{"formula": "monoclinic Ga4PAsSb2", "sg": "Pm", "case": "uniaxial strain ∥ [100]: +1.2%", "xc": "DFT-PBE", "energy relative to the unstrained cell [meV/atom]": 0.716, "uniaxial stress, positive in tension [GPa]": 0.790}
{"formula": "rock-salt AlAs", "sg": "Fm-3m", "case": "-3% biaxial strain in the (001) plane", "xc": "LAK", "remark": "doubtful", "energy relative to the unstrained cell [meV/atom]": 21.82}